First-principles data

Q: What does HSE06 on r²SCAN geometries give for an O atom (bonded to 3 In; 2.87 Å from the defect) at an O vacancy holding one H (charge +1; as H on metal; the missing O was bonded to 1 In, 1 Ga and 2 Zn; nearest metals Ga at 1.9 Å, Zn at 2.4 Å, Zn at 2.5 Å, In at 2.8 Å and Ga at 3.3 Å) in amorphous InGaZnO4 cooled from the melt at 270 K/ps (remark: such values missed their lab check; a learned potential made the glass)?
A: The quadrupole coupling C_Q of ¹⁷O is 4.00 MHz.